We ran the Boltzmann equation for a metal (on r2SCAN's electron-phonon coupling, with PBEsol's spin-orbit correction) on Li8CdTl3 (Cm) and found that its mean free path of electrons at 300 K in r2SCAN, with any correction for spin-orbit coupling is 6.1 nm, its phonon-limited resistivity at 300 K in r2SCAN, with any correction for spin-orbit coupling is 29.18 μΩ cm, its resistivity at 300 K of a square wire 8 nm wide in r2SCAN, with any correction for spin-orbit coupling is 34.5 μΩ cm, its Drude lifetime of the electrons at 300 K in r2SCAN, with any correction for spin-orbit coupling is 7.7 fs, its ratio of the highest to the lowest resistivity by direction is 2.24 and its phonon-limited resistivity at 300 K along the best direction is 21.33 μΩ cm.

When Sr$_{2}$P$_{2}$S$_{6}$ (P2$_{1}$/c) (element: P) is calculated with GIPAW in r2SCAN-L, on the structure from r2SCANh, the mean shift of ³¹P is 120 ppm and the largest span of ³¹P's shielding is 33 ppm.

We ran r2SCAN, harmonic on Ag$_{2}$HgSiSe$_{4}$ (I$\bar{4}$2m) and found that its lowest optical phonon at Γ (negative if imaginary) by r2SCAN is 16 cm⁻¹, its highest phonon at Γ without the LO shift by r2SCAN is 404 cm⁻¹, its lowest phonon among the waves that double the cell (negative if imaginary) by r2SCAN is 9 cm⁻¹, its most imaginary phonon (negative, or 0 if there is none) by r2SCAN is 0 cm⁻¹, its top of the phonon spectrum by r2SCAN is 419 cm⁻¹ and its mean phonon frequency by r2SCAN is 141 cm⁻¹.

We ran r2SCAN+DMFT at 600 K with a fixed double counting, paramagnetic, with an assumed rate for phonons on Nd$_{2}$Fe$_{15}$Co$_{2}$ (R$\bar{3}$m) and found that its resistivity at 600 K by DMFT is 97 μΩ cm.